r2SCAN gives a dilute Sb impurity in trigonal C₅V₆ a solution energy of Sb on the V site of 5.94 eV, a solution energy of Sb on the V site at saturation of 5.94 eV and a misfit volume of substitutional antimony on the vanadium sublattice of 6.6 Å^3.
HSE06 predicts that monoclinic Cu₂Hg₃S₄ (C2/c) has a computed E_gap of 0.7 eV.
DD-RSH-CAM with spin-orbit coupling gives NaLaMgTeO6 (P21/m) a computed E_gap of 6.5 eV.
r2SCAN predicts that orthorhombic C₄GaNb₆ (Cmcm) has an incompressibility of 239 GPa.
r2SCAN+U gives the point defect V_Mn⁰ in rhombohedral F₆K₄Mn (R-3c) a total magnetic moment change ΔM upon vacancy formation of -7 Bohr magnetons.
r2SCAN predicts that rhombohedral AsLa₂Sn (R-3m) has an enthalpy of formation of -1.3 eV/atom.
a learned potential, on slabs that it relaxed and DFT didn't predicts that chalcopyrite AgGaSe2 (I-42d) has an area-weighted surface energy of the Wulff shape (MLIP-relaxed slabs, no DFT relaxation) of 0.50 J/m², a Wulff area fraction of the main facet family from slabs relaxed with a machine-learning potential but not with DFT of 40 %, an equilibrium morphology flatness from MLFF-optimised slabs without DFT re-optimisation of 1, an elongation of the equilibrium crystal shape from slabs relaxed with a machine-learned potential rather than DFT of 1.18 and an ECS sphericity from MLFF-relaxed slabs without DFT relaxation of 0.928.
HSE06 gives cubic Ag₃Ge₃P₆Sn₂ (I-43m) a computed E_gap of 0.5 eV.
r2SCAN predicts that a dilute In impurity in monoclinic FeGe has a solution energy of In relative to its pure element of 0.36 eV, an E_sol(In) at the solubility limit of 0.36 eV and an In impurity relaxation volume Ω_rel of 7.1 Å^3.
r2SCAN+U+rVV10 gives fingerite (Cu₁₁O₂₆V₆) a G of 46 GPa and a Young's modulus of 117 GPa.
r2SCAN predicts that orthorhombic Ga₂LaPt (Cmcm) has a magnetic moment per atom of 0.0 μB/atom.
HSEsol gives triclinic Cd₇Se₄SrTe₁₂Zn₈ (P1) an enthalpy of formation of -0.7 eV/atom.